First-principles data

HSE06@PBE run on tin lanthanum tantalum oxide (Sn2LaTaO6) (space group C2/m, #12) finished: calculated energy band gap = 2.4 eV
AM05 run on ordered Sc0.6Al0.4N (space group C2/m, #12), ε_[100] = +1.5%, uniaxial finished: calculated energy band gap = 0.5 eV